DFT results

compound  space group  theory  density of states within about 0.2 eV of the Fermi level [states/eV per atom]
intermetallic BaMgCu  #129  DFT-LDA  0.754